Cs6Te2SeS (P3); DFT (r2SCAN); formation energy per atom -1.22 eV/atom
NbRbO3 (R3m); DFT-PBEsol; theoretical density 5.606 g/cm³; average nearest-neighbour interatomic distance 2.073 angstrom; lattice parameter a 5.739 angstrom; length of lattice vector c 7.053 angstrom; ⟨d_NN⟩ (Rb site, 12-fold coordination) 2.874 angstrom
Ac2AsH2Br (P-3m1); DFT-PBEsol (remark: doubtful); average ε_∞ 8.210; directionally averaged long-wavelength refractive index 2.865
Sn2PbZnP3Sb (P1), +0.5% biaxial strain parallel to (100); DFT (r2SCAN) (remark: without LO-TO splitting); top zone-centre optical mode 331 cm-1
TlAl2Ir3Mn3Ta3 (Imm2), (001) in-plane biaxial strain of -2.25%, no out-of-plane cell relaxation; PET-OMat-S (machine-learned potential); lowest Γ-point phonon frequency excluding acoustic modes (imaginary reported as negative) 97.71 cm-1
Cs2PtCl2Br2 (Pmm2); vdW-DF3-opt2 (remark: without LO-TO splitting); top zone-centre optical mode 298 cm-1
Zn2Sb2O7 (C2/c); DD-RSH-CAM+SOC; calculated band gap E_g 5.30 eV
LaNaGeO4 (P4/nmm); PET-OMat-S (machine-learned potential); V/N 13.1 Å3/atom
MgSc2SnO6 (R3), at 8 GPa; hybrid DFT (HSE06); calculated minimum direct band gap 5.900 eV
ZrSi2CGe2 (Imm2); DFT (r2SCAN); theoretical density 4.498 g/cm³; average nearest-neighbour interatomic distance 2.180 angstrom; lattice parameter a 3.234 angstrom; b-axis length 3.870 angstrom; length of lattice vector c 17.97 angstrom; ⟨d_NN⟩ (Zr site, 2-fold coordination) 2.192 angstrom
Zn3CuCa2 (R-3m); DFT (r2SCAN); density of states N(E) averaged over approximately E_F ± 0.2 eV 0.506 states/eV per atom; Drude plasma energy ħω_p averaged over directions 5.861 eV; in-plane Drude plasma frequency 6.100 eV; Drude plasma frequency for light polarized along c 5.350 eV; ρ × λ (directional average) 11.22 10⁻¹⁶ Ω m²; ρλ figure of merit for basal-plane transport 10.27 10⁻¹⁶ Ω m²
Lu2TeSeH2 (P-6m2); DFT (r2SCAN); lattice parameter a 3.822 angstrom; length of lattice vector c 8.002 angstrom; theoretical density 9.161 g/cm³; average nearest-neighbour interatomic distance 2.461 angstrom